First-principles data

formula; symmetry; functional; resistivity times mean free path along worst axis [×10⁻¹⁶ Ω m²]
PtAu5Zn8; I-4; r2SCAN meta-GGA; 13.8
Ni5PtTe12; C2/m; r²SCAN+rVV10; 29.0
Ca6RhAg2; P-62m; r2SCAN meta-GGA; 35.6
Mg6Au5; Immm; r2SCAN meta-GGA; 15.1
ScZr2C2; Immm; r2SCAN meta-GGA; 19.8
TiCu6Zn6; Immm; r2SCAN meta-GGA; 21.0
MgHf4GaC2; P-6m2; r2SCAN meta-GGA; 77.3
CrAgAl2; P4/mmm; r2SCAN meta-GGA; 19.9